Crystal	Symmetry	Theory	Result
Mg2Ni3P	#166	r²SCAN	300 K resistivity of 8-nm-wide square nanowires from r2SCAN, corrected for spin-orbit interaction where applicable 14.6 μΩ·cm; τ_Drude (300 K, r2SCAN, SOC-corrected where applicable) 12.0 fs; phonon-limited electrical resistivity at 77 K from the Ziman formula 1.72 μΩ·cm; bare plasma frequency from the r2SCAN functional, after any correction for spin-orbit effects 5.04 eV; d ln ρ_e-ph/dT at T = 300 K (r2SCAN, SOC-corrected where applicable) 0.388 % per K; resistivity anisotropy ρ_max/ρ_min (r2SCAN, with any spin-orbit correction) 2.80
Zr3GaN	Cmcm	r²SCAN	300 K resistivity of 8-nm-wide square nanowires from r2SCAN, corrected for spin-orbit interaction where applicable 23.7 μΩ·cm; τ_Drude (300 K, r2SCAN, SOC-corrected where applicable) 9.9 fs; electrical resistivity due to phonon scattering at 77 K in the Ziman approximation, using r2SCAN with any correction for spin-orbit interaction 4.40 μΩ·cm; bare plasma frequency from the r2SCAN functional, after any correction for spin-orbit effects 3.84 eV; phonon-limited TCR at 300 K 0.380 % per K; resistivity anisotropy ρ_max/ρ_min (r2SCAN, with any spin-orbit correction) 5.23
SrGaGe	#194	r²SCAN	300 K resistivity of 8-nm-wide square nanowires from r2SCAN, corrected for spin-orbit interaction where applicable 90.2 μΩ·cm; τ_Drude (300 K, r2SCAN, SOC-corrected where applicable) 5.7 fs; electrical resistivity due to phonon scattering at 77 K in the Ziman approximation, using r2SCAN with any correction for spin-orbit interaction 21.49 μΩ·cm; unscreened plasma frequency ω_p from the r²SCAN functional 2.86 eV; d ln ρ_e-ph/dT at T = 300 K (r2SCAN, SOC-corrected where applicable) 0.346 % per K; resistivity anisotropy ρ_max/ρ_min (r2SCAN, with any spin-orbit correction) 1.86
Y4AsS3	I4/mmm	r²SCAN	300 K resistivity of 8-nm-wide square nanowires from r2SCAN, corrected for spin-orbit interaction where applicable 32.8 μΩ·cm; τ_Drude(300 K) 7.01 fs; electrical resistivity due to phonon scattering at 77 K in the Ziman approximation, using r2SCAN with any correction for spin-orbit interaction 3.48 μΩ·cm; unscreened plasma frequency ω_p from the r²SCAN functional 5.69 eV; d ln ρ_e-ph/dT at T = 300 K (r2SCAN, SOC-corrected where applicable) 0.361 % per K; resistivity anisotropy ρ_max/ρ_min (r2SCAN, with any spin-orbit correction) 1.07